Calculated properties

| formula | symmetry | functional | result |
|---|---|---|---|
| Na4MnIn3Se8 | R-3m | r2SCAN + SOC | m_orb(Mn) for M ∥ c 0.018 μB; μ_orb of Mn (spins ∥ a) 0.017 μB |
| Na₂LiMnAs₂ | Ibam, No. 72 | r2SCAN + SOC | m_orb(Mn) for M ∥ c 0.020 μB; m_orb(As) for M ∥ c 0.014 μB; μ_orb of Mn (spins ∥ a) 0.020 μB; μ_orb of As (spins ∥ a) 0.012 μB |
| Li₃GdAs₂ | P3̄m1, No. 164 | r2SCAN + SOC | m_orb(Gd) for M ∥ c 0.015 μB |
| Sr₃Fe₂O₅Br₂ | I4/mmm, No. 139 | r2SCAN + SOC | m_orb(Fe) for M ∥ c 0.018 μB; orbital magnetic moment of iron with spins along [110] 0.018 μB |
| Fe3Pd2Pt | Cmmm | r2SCAN + SOC | m_orb(Pd) for M ∥ c 0.020 μB; m_orb(Pt) for M ∥ c 0.109 μB; Pd orbital magnetic moment (spin quantization axis along b) 0.029 μB; Pt orbital magnetic moment (spin quantization axis along b) 0.098 μB |
| Pd14PtZn | P4/mmm | r2SCAN + SOC | orbital magnetic moment of platinum with spins along [110] 0.193 μB |
| Sc₄CoIr₂Zn | R3̄m, No. 166 | r2SCAN + SOC | m_orb(Co) for M ∥ c 0.045 μB; μ_orb of Co (spins ∥ a) 0.043 μB |
| BaMnSi | P4/nmm | r2SCAN + SOC | m_orb(Mn) for M ∥ c 0.004 μB; μ_orb of Mn (spins ∥ a) 0.002 μB |
| Gd2(C3H2O6)3·6H2O | R32 | r2SCAN + SOC | m_orb(Gd) for M ∥ c 0.013 μB; μ_orb of Gd (spins ∥ a) 0.013 μB |
| Fe₈Co₂Zn | C2/m, No. 12 | r2SCAN + SOC | μ_orb of Co (spins ∥ [−0.01 0 1]) 0.070 μB; μ_orb of Zn (spins ∥ [−0.01 0 1]) -0.003 μB; orbital magnetic moment of cobalt with spins along [302] 0.071 μB; orbital magnetic moment of zinc with spins along [302] -0.002 μB |
| ZrMnAl5 | P4/mmm | r2SCAN + SOC | m_orb(Mn) for M ∥ c 0.023 μB; μ_orb of Mn (spins ∥ a) 0.024 μB |
| ZrMn₂Ni₉ | P4/mmm, No. 123 | r2SCAN + SOC | m_orb(Mn) for M ∥ c 0.014 μB; μ_orb of Mn (spins ∥ a) 0.013 μB |
| Cr2Pd9Zn | P4/mmm | r2SCAN + SOC | m_orb(Cr) for M ∥ c 0.018 μB; μ_orb of Cr (spins ∥ a) 0.019 μB |
| TaCrRh₆ | P4/mmm, No. 123 | r2SCAN + SOC | m_orb(Cr) for M ∥ c 0.002 μB; μ_orb of Cr (spins ∥ a) 0.008 μB |
| CrTaO4 | Cmmm | r2SCAN + SOC | orbital magnetic moment of chromium with spins along [140] -0.031 μB |
| VCr₂Mn | Immm, No. 71 | r2SCAN + SOC | m_orb(Cr) for M ∥ c -0.011 μB; m_orb(Mn) for M ∥ c 0.012 μB; μ_orb of Cr (spins ∥ a) -0.012 μB; μ_orb of Mn (spins ∥ a) 0.008 μB |
| KMnPO4·H2O | Pmn21 | r2SCAN + SOC | Mn orbital magnetic moment (spin quantization axis along b) 0.002 μB; m_orb(Mn) for M ∥ c 0.002 μB |
| BiMn₂O₆ | P3̄1m, No. 162 | r2SCAN + SOC | m_orb(Mn) for M ∥ c -0.019 μB; orbital magnetic moment of manganese with spins along [1 1̄ 0] -0.016 μB |
| Mn₅Co | C2/m, No. 12 | r2SCAN + SOC | μ_orb of Co (spins ∥ [0.01 0 1]) 0.055 μB |
| Cs₂BeCrSe₄ | Fddd, No. 70 | r2SCAN + SOC | Se orbital magnetic moment (spin quantization axis along b) 0.003 μB; m_orb(Se) for M ∥ c 0.002 μB |
| Mn₂Rh₆B | Fm3̄m, No. 225 | r2SCAN + SOC | m_orb(Mn) for M ∥ c 0.016 μB; m_orb(Rh) for M ∥ c -0.002 μB; μ_orb of Mn (spins ∥ a) 0.021 μB |
| TiCoIrPt | Pmmm, No. 47 | r2SCAN + SOC | m_orb(Co) for M ∥ c 0.036 μB |
| RbMnInI₄ | P2₁/m, No. 11 | r2SCAN + SOC | Mn orbital magnetic moment (spin quantization axis along b) 0.035 μB; μ_orb of Mn (spins ∥ [1 0 0.58]) 0.028 μB |
| ZrFeNi | Imma | r2SCAN + SOC | μ_orb of Zr (spins ∥ [0 1 −0.28]) -0.005 μB; μ_orb of Fe (spins ∥ [0 1 −0.28]) 0.051 μB; μ_orb of Ni (spins ∥ [0 1 −0.28]) 0.035 μB; μ_orb of Zr (spins ∥ [0 0.56 1]) -0.005 μB; μ_orb of Fe (spins ∥ [0 0.56 1]) 0.053 μB; μ_orb of Ni (spins ∥ [0 0.56 1]) 0.037 μB |